Simulation summary

## PrMn4Al8 (No. 139)
r²SCAN results
closest Mn–Mn contact distance: 2.56 Å
shortest Mn–Al bond length: 2.60 Å
shortest Pr–Al bond length: 3.10 Å

## Ba2YCo2F11 (P32)
r2SCAN+U results
shortest Co–F bond length: 1.96 Å
shortest Y–F bond length: 2.12 Å
shortest Ba–F bond length: 2.58 Å

## Ca2Au3In5 (No. 36)
r²SCAN results
shortest Au–In bond length: 2.77 Å
shortest Ca–Au bond length: 3.05 Å

## K2AsBr5 (No. 107)
r2SCAN+rVV10 results
shortest As–Br bond length: 2.33 Å
shortest K–Br bond length: 3.53 Å

## BaCaPt2Ga4 (No. 38)
r²SCAN results
shortest Pt–Ga bond length: 2.55 Å
shortest Ca–Pt bond length: 3.06 Å
shortest Ba–Pt bond length: 3.07 Å

## In6Br5Cl (No. 71)
r2SCAN+rVV10 results
shortest In–Cl bond length: 3.32 Å
shortest In–Br bond length: 3.35 Å

## Ca2Ru2B2C (C2/m)
r²SCAN results
shortest Ru–C bond length: 1.86 Å
shortest Ru–B bond length: 2.07 Å
shortest Ca–C bond length: 2.62 Å

## ZrCr2CP (No. 63)
r²SCAN results
shortest Cr–C bond length: 1.86 Å
shortest Cr–P bond length: 2.29 Å
shortest Zr–C bond length: 2.49 Å